At the r²SCAN level, Sc₂KI₆ [P3̄1m, #162] shows a density of 3.873 g/cm³, a mean distance to the nearest neighbour of 3.000 Å, a lattice constant a of 7.446 Å, a lattice constant c of 7.952 Å and a mean distance from the I site to its 2 nearest neighbours of 2.936 Å.
At the GGA-PBEsol level, Zn₃Ni₄ [I4/mmm, #139] shows a density of 8.901 g/cm³, a mean distance to the nearest neighbour of 2.457 Å, a lattice constant a of 2.583 Å, a lattice constant c of 24.10 Å and a mean distance from the Zn site to its 12 nearest neighbours of 2.580 Å.